Simulation summary

r2SCAN predicts that Co2ZnO4 (space group P2/m) has a shear modulus of 81 GPa and a Young's modulus of 210 GPa. r2SCAN predicts that BiMn (space group P63/mmc) has a shear modulus of 24 GPa and a Young's modulus of 64 GPa. r2SCAN predicts that bixbyite In2O3 (space group Ia-3) has a shear modulus of 64 GPa and a Young's modulus of 172 GPa. Experimentally, In2O3 (phase not stated) has a Young's modulus of 160.03 GPa (film, 298 K, crystallised by plasma bombardment at -800 V bias, on glass, 30 nm indentation depth, nanoindentation). r2SCAN predicts that BeSeO4 (space group I-4) has a shear modulus of 29 GPa and a Young's modulus of 68 GPa. r2SCAN+U predicts that ZnCrRhO4 (space group P4122) has a shear modulus of 67 GPa and a Young's modulus of 181 GPa. r2SCAN+U gives Tl2Ni2S3O12 (space group P213) a shear modulus of 39 GPa and a Young's modulus of 100 GPa. r2SCAN gives CdGa2SnP4 (space group P-42m) a shear modulus of 42 GPa and a Young's modulus of 106 GPa. r2SCAN gives AgPt9CsSiSb2 (space group Amm2) a shear modulus of 40 GPa and a Young's modulus of 103 GPa.